## SrCaS2O8 (R-3), -0.8% uniaxial strain along [0001]
HSE12 results
calculated minimum vertical band gap: 8.636 eV

## LiZn2GaS4 (I-42m), -2.4% biaxial strain in the (100) plane
PBEsol+D3 results
calculated minimum vertical band gap: 2.439 eV

## C16H11ClO (P1), +2.25% uniaxial strain along [010]
DFT-LDA results
calculated minimum vertical band gap: 2.143 eV

## CdIn4Se7 (C2/c), on the lattice of CdGa4Se7
GW (G0W0@r2SCAN) results
calculated minimum vertical band gap: 1.368 eV

## Sr3Bi2Se4Te2 (R-3m)
DD-RSH-CAM+SOC results
calculated minimum vertical band gap: 0.548 eV

## MgCd2SSe2 (Imm2)
HSE06 hybrid DFT results
calculated minimum vertical band gap: 2.155 eV
shear modulus (VRH average): 17.58 GPa
polycrystalline Young's modulus (Hill): 47.45 GPa
Poisson's ratio from the Hill-averaged bulk and shear moduli: 0.350
longitudinal acoustic velocity (polycrystalline average): 4.098 km s⁻¹
transverse wave speed c_T in a polycrystalline solid: 1.969 km s⁻¹

## Cd2HfTiO6 (R3), -1.5% uniaxial strain along [0001]
HSE06 hybrid DFT results
calculated minimum vertical band gap: 4.834 eV
ΔE vs. the undeformed cell: 1.520 meV atom⁻¹
tension-positive uniaxial stress: -2.443 GPa

## C28H32HgO9 (C2)
HSE06+D3 results
calculated minimum vertical band gap: 3.173 eV